Simulation summary

Compound & Space group & Theory & Result \\
\hline
GaZr & No. 63 & r2SCAN & mean Bader basin volume (Zr) 16.5 Å³; mean Bader basin volume (Ga) 22.0 Å³ \\
TiTa6Sn & Amm2 & r2SCAN & mean Bader basin volume (Ti) 11.6 Å³; mean Bader basin volume (Ta) 18.6 Å³; mean Bader basin volume (Sn) 23.0 Å³ \\
PbCl4 & C2/c & r2SCAN+rVV10 & mean Bader basin volume (Pb) 21.0 Å³; mean Bader basin volume (Cl) 31.6 Å³ \\
Ba11Nb6S28 & P1 & r2SCAN+rVV10 & mean Bader basin volume (Ba) 26.2 Å³; mean Bader basin volume (Nb) 11.9 Å³; mean Bader basin volume (S) 27.9 Å³ \\
BaHg$_4$ & No. 139 & r2SCAN & mean Bader basin volume (Ba) 27.6 Å³; mean Bader basin volume (Hg) 29.0 Å³ \\
Pb$_6$PoS$_5$ & No. 12 & r2SCAN+rVV10 & mean Bader basin volume (Pb) 25.3 Å³; mean Bader basin volume (Po) 39.4 Å³; mean Bader basin volume (S) 28.7 Å³ \\
LaAu8Zn4 & I4/mmm & r2SCAN & mean Bader basin volume (La) 20.1 Å³; mean Bader basin volume (Au) 20.5 Å³; mean Bader basin volume (Zn) 11.7 Å³ \\
UIrGe & Pnma & r2SCAN & mean Bader basin volume (U) 19.3 Å³; mean Bader basin volume (Ir) 22.0 Å³; mean Bader basin volume (Ge) 15.8 Å³ \\
Cu$_3$Ni$_9$Ta$_4$ & No. 25 & r2SCAN & mean Bader basin volume (Ta) 12.8 Å³; mean Bader basin volume (Ni) 12.1 Å³; mean Bader basin volume (Cu) 11.7 Å³ \\
hcp krypton & - & r2SCAN+rVV10 & mean Bader basin volume (Kr) 42.1 Å³ \\
BiIMnSe$_2$ & No. 12 & r2SCAN+rVV10 & mean Bader basin volume (Bi) 25.0 Å³; mean Bader basin volume (Mn) 12.9 Å³; mean Bader basin volume (Se) 29.7 Å³; mean Bader basin volume (I) 39.5 Å³ \\
RbS$_3$SnY & No. 62 & r2SCAN+rVV10 & mean Bader basin volume (Rb) 29.2 Å³; mean Bader basin volume (Y) 14.5 Å³; mean Bader basin volume (Sn) 24.3 Å³; mean Bader basin volume (S) 35.3 Å³ \\
tetragonal lead(II) titanate & No. 99 & r2SCAN & mean Bader basin volume (Pb) 19.9 Å³; mean Bader basin volume (Ti) 7.4 Å³; mean Bader basin volume (O) 13.0 Å³ \\
F$_8$HgPd$_2$Rb & No. 2 & r2SCAN & mean Bader basin volume (Rb) 25.7 Å³; mean Bader basin volume (Hg) 18.1 Å³; mean Bader basin volume (Pd) 16.8 Å³; mean Bader basin volume (F) 14.5 Å³ \\
Cu8As & I4/mmm & r2SCAN & mean Bader basin volume (Cu) 11.5 Å³; mean Bader basin volume (As) 16.1 Å³ \\
Au$_2$Ba$_3$ & No. 164 & r2SCAN & mean Bader basin volume (Ba) 32.8 Å³; mean Bader basin volume (Au) 45.3 Å³ \\